Simulation summary

1. orthorhombic Ta5Al (Cmmm): r2SCAN meta-GGA distance between nearest tantalum atoms 2.79 angstrom, d_NN(Ta–Al) 2.84 angstrom
2. CdCl2·2H2O (C2/m): r2SCAN+rVV10 electron effective mass m_n* (density of states) 0.40 m0, effective density of states in the conduction band at 300 K 6.4e+18 cm⁻³, energy difference between the first and second conduction bands 2.82 eV, hole effective mass m_h* 1.8 m0, valence band DOS mass 4.6 m0, 300 K effective density of valence-band states N_V 2.5e+20 cm⁻³
3. monoclinic YTiSi2O7 (C2): r2SCAN+U effective electron mass along c* 22 m0, effective electron mass in the b direction 37 m0, electron effective mass along the a axis 39 m0
4. monoclinic CaRhSi (P21/c): r2SCAN meta-GGA main component V_zz of the EFG tensor at Ca 1.14 ×10²¹ V/m², η of the EFG at Ca 0.97, size of the Ca NMR quadrupolar coupling C_Q 1.12 MHz, highest-frequency Ca NQR line 0.216 MHz, main component V_zz of the EFG tensor at Rh -6.20 ×10²¹ V/m², η of the EFG at Rh 0.66
5. In3Ga8Sn (P3m1): r2SCAN meta-GGA indium 5s density of states at the Fermi energy per eV per indium atom 0.14, indium 5p density of states at the Fermi energy per eV per indium atom 0.23, gallium 4s density of states at the Fermi energy per eV per gallium atom 0.099, gallium 4p density of states at the Fermi energy per eV per gallium atom 0.26, tin 5s density of states at the Fermi energy per eV per tin atom 0.080, tin 5p density of states at the Fermi energy per eV per tin atom 0.36
6. monoclinic InSeF (C2/m): r2SCAN+rVV10 shear modulus 11.7 GPa, Young's modulus 31.1 GPa, Poisson ratio 0.33, theoretical density 5.58 g/cc, bulk modulus B 19.9 GPa, universal anisotropy factor A_U 12
7. tetragonal Cs4NaNp3O12 (I4/mmm): r2SCAN+U average net Bader charge per Cs atom 0.85 e, average net Bader charge per Na atom 0.91 e, average net Bader charge per Np atom 2.85 e, average net Bader charge per O atom -1.07 e
8. orthorhombic Y2MnRu2 (Immm): r2SCAN meta-GGA elastic modulus c44 28.0 GPa, elastic modulus c55 43.8 GPa, elastic modulus c66 40.6 GPa
9. orthorhombic CaAgF3 (Pnma): r2SCAN meta-GGA main component V_zz of the EFG tensor at Ag -4.46 ×10²¹ V/m², η of the EFG at Ag 0.27, main component V_zz of the EFG tensor at Ca 1.28 ×10²¹ V/m², η of the EFG at Ca 0.05, size of the Ca NMR quadrupolar coupling C_Q 1.27 MHz, highest-frequency Ca NQR line 0.271 MHz
10. triclinic Li3BP2O8 (P-1): r2SCAN meta-GGA elastic modulus c24 5.3 GPa, elastic modulus c25 3.5 GPa, elastic modulus c26 -18.3 GPa, elastic modulus c34 15.5 GPa, elastic modulus c35 39.2 GPa, elastic modulus c36 -8.1 GPa
11. monoclinic Ag3Cu4F12 (C2/m): r2SCAN+U average net Bader charge per Ag atom 0.97 e, average net Bader charge per Cu atom 1.45 e, average net Bader charge per F atom -0.73 e
12. tetragonal HfZn2Al (P4/mmm): r2SCAN meta-GGA intensity reflection coefficient at 450 nm 51 %, intensity reflection coefficient at 550 nm 48 %, intensity reflection coefficient at 633 nm 47 %, intensity reflection coefficient at 650 nm 46 %
13. Y4RuSe3 (Cmmm): r2SCAN meta-GGA CIE L* 67, CIELAB a* (+ red, − green) -7, b* value 1, chroma (C*_ab) 7
14. orthorhombic Ba4Te3Se (Cmmm): HSE06 hybrid DFT calculated lowest direct bandgap 2.33 eV, bandgap calculated with spin–orbit coupling (SOC) 2.06 eV, calculated spin-orbit-corrected direct band-gap energy 2.06 eV
15. rhombohedral Ti2AlN (R3m): r2SCAN meta-GGA titanium 3d density of states at the Fermi energy per eV per titanium atom 0.72, aluminum 3p density of states at the Fermi energy per eV per aluminum atom 0.14, nitrogen 2p density of states at the Fermi energy per eV per nitrogen atom 0.037
16. tetragonal Mg3ZrAg4 (P4/mmm): r2SCAN meta-GGA volume 18.5 A^3/atom
17. monoclinic UO2(C2O4)·3H2O (P21/c): r2SCAN+rVV10 average net Bader charge per U atom 3.11 e, average net Bader charge per H atom 0.64 e, average net Bader charge per C atom 1.77 e, average net Bader charge per O atom -1.17 e
18. tetragonal VPd6Te (P4/mmm): r2SCAN meta-GGA maximum sphere-projected spin moment 1.78 μ_B
19. monoclinic Tl2Cr2GeS6 (C2/m): r2SCAN meta-GGA main component V_zz of the EFG tensor at Tl -11.7 ×10²¹ V/m², η of the EFG at Tl 0.05, main component V_zz of the EFG tensor at Cr 0.52 ×10²¹ V/m², η of the EFG at Cr 0.85, size of the Cr NMR quadrupolar coupling C_Q 1.90 MHz, highest-frequency Cr NQR line 1.06 MHz
20. trigonal AcH2I (P-3m1): r2SCAN+rVV10 volume 23.0 A^3/atom
21. monoclinic LaFe2Br8 (Cm): HSE06 hybrid DFT calculated E_gap 1.70 eV
22. orthorhombic Sr2CaAu (Cmcm): r2SCAN meta-GGA volume-normalised absorption cross-section of a small spherical particle in water over 400–700 nm 65 μm²/μm³, volume-normalised absorption cross-section of a small spherical particle in water over 700–1350 nm 7.4 μm²/μm³
23. cubic YAgAu4 (F-43m): r2SCAN meta-GGA Y 4d orbital occupancy per atom 2.1, E_F-referenced center of mass of the occupied Y 4d partial DOS -3.06 eV, Ag 4d orbital occupancy per atom 9.9, E_F-referenced center of mass of the occupied Ag 4d partial DOS -4.60 eV, Au 5d orbital occupancy per atom 9.7, E_F-referenced center of mass of the occupied Au 5d partial DOS -4.94 eV
24. trigonal Fe2ScF9 (P-3m1): r2SCAN+U shifted to the HSE06 gap E_onset (direct absorption, α = 1/μm) 5.73 eV, calculated onset–gap separation (E_onset − E_gap) 0.02 eV, E_onset (direct absorption, α = 10/μm) 5.87 eV, α_dir(589 nm) 0.00 per μm, theoretical maximum power conversion efficiency of a 0.5 μm thick solar cell from direct absorption 0.0 %
25. rhombohedral Ca3Ta3WN8 (R-3m): r2SCAN meta-GGA wavelength of the reflectance dip 680 nm, reflectance at the dip 13 %
26. B19 VPt: r2SCAN meta-GGA product of resistivity and electron mean free path along the least favourable axis 18.2 ×10⁻¹⁶ Ω m²
27. monoclinic CsBeI3 (C2/m): r2SCAN+rVV10 shear modulus 6.4 GPa, Young's modulus 16.3 GPa, Poisson ratio 0.28, theoretical density 4.39 g/cc, bulk modulus B 11.8 GPa, universal anisotropy factor A_U 0.69
28. tetragonal FeNi12Si3 (P4/mmm): r2SCAN meta-GGA Fe atomic magnetic moment μ(Fe) 3.24 μ_B
29. Y4AlGe4 (C2/m): r2SCAN meta-GGA elastic modulus c46 6.6 GPa
30. orthorhombic MgAg2Zn6 (Immm): r2SCAN meta-GGA calculated E_gap 0.00 eV
31. tetragonal Ti2ReB2 (P4/mbm): r2SCAN meta-GGA Drude plasma energy ħΩ_p 3.93 eV, square root of the mean-square Fermi velocity 5.66 ×10⁵ m/s, resistivity–mean free path product (ρλ) 18.5 ×10⁻¹⁶ Ω m², smallest intraband plasma frequency 3.06 eV, largest principal plasma frequency 5.25 eV, figure of merit ρλ along the optimal transport axis 10.7 ×10⁻¹⁶ Ω m²
32. orthorhombic K2CuNbS4 (Fddd): r2SCAN+rVV10 shifted to the HSE06 gap RI (long-wavelength limit) 2.25, ion-clamped dielectric constant 5.08, n(589 nm) 2.43, Δn (long-wavelength limit) 0.223, birefringence at 589 nm 0.265, E_onset (direct absorption, α = 1/μm) 2.78 eV